Calculated properties

- C13H12O2 (P-1, triclinic): r2SCAN+rVV10 shifted to the HSE06 gap computed E_onset − Eg 0.09 eV, photon energy at which the direct absorption coefficient reaches 10 μm⁻¹ 2.94 eV, α_dir(589 nm) 0.00 per μm, ideal solar cell efficiency for a 0.5 μm thick absorber with direct absorption only 8.7 %
- Hf2TiAl3 (P63/mmc): r2SCAN ρλ along the worst axis 32.7 ×10⁻¹⁶ Ω m², transport spin polarisation 34 %
- MgRhSn (P-62m, hexagonal): r2SCAN CIELAB lightness L* 77, CIELAB a* 2, CIELAB yellow-blue coordinate b* 15, chroma (C*ab) 15
- TlBa2Nb3O10 (P4/mmm, tetragonal): HSE06 computed smallest direct band-gap energy Eg,dir 3.23 eV, computed fundamental gap including spin–orbit effects 2.82 eV, computed lowest direct energy gap with spin–orbit effects 3.17 eV
- RhPdP (F-43m): r2SCAN formation energy -0.62 eV per atom
- YPd3As2 (P-3m1, trigonal): r2SCAN ρλ along the worst axis 15.9 ×10⁻¹⁶ Ω m²
- Sr2ZnRuO5 (Cmc21, orthorhombic): r2SCAN main component Vzz of the EFG tensor at Zn 14.1 ×10²¹ V/m², zinc electric field gradient (EFG) asymmetry parameter 0.17, Zn quadrupolar coupling magnitude 41.6 MHz, highest-frequency Zn NQR line 12.4 MHz, main component Vzz of the EFG tensor at Ru 7.41 ×10²¹ V/m², ruthenium electric field gradient (EFG) asymmetry parameter 0.02
- ZrAgZnIn (Pmmm, orthorhombic): r2SCAN electronic DOS at the Fermi energy 0.64 per eV per atom